First-principles data

According to r²SCAN, hexagonal Sr3Fe2WO9 [P63/mmc] has a net magnetic moment μ of 0.0 Bohr magnetons per atom. At the GGA-PBEsol level, rock-salt CdTe [Fm-3m] shows an average DOS within approximately ±0.2 eV of the Fermi level of 0.434 states/eV per atom and an average v_F of 5.922 10⁵ m/s. At the DFT-LDA level, orthorhombic HfZrTiN3 [Imm2] (+0.8% biaxial strain in the (001) plane) shows an average DOS within approximately ±0.2 eV of the Fermi level of 0.394 states/eV per atom. According to r²SCAN, hexagonal Zr2Mo2C3Si [P63mc] has a cell parameter a of 3.206 angstrom, a lattice parameter c of 23.15 angstrom, a density of 7.068 g cm⁻³, a mean distance to the closest neighbouring atom of 2.262 angstrom, a shortest Mo nearest-neighbour distance of 2.164 angstrom and a d_max from Mo to its first coordination shell of 2.231 angstrom. At the GGA-PBE level, rhombohedral InGaZnO4 [R3m] (+1.6% biaxial strain in the (0001) plane, other dimensions held) shows a mean distance to the closest neighbouring atom of 2.028 angstrom, a shortest Zn nearest-neighbour distance of 2.019 angstrom and a d_max from Zn to its first coordination shell of 2.046 angstrom. At the GGA-PBE level, rhombohedral CoNi2TeO6 [R3] (+1.5% biaxial strain in the (0001) plane) shows a mean atomic volume of 11 Å3/atom. At the GGA-PBE level, rhombohedral ScInN2 [R-3m] shows a lowest optical phonon frequency at Γ (imaginary shown as negative) of 124.4 1/cm. According to SevenNet-l3i5 (machine-learned potential), orthorhombic Rb2TaNbO6 [Pmm2] has a mean atomic volume of 17 Å3/atom.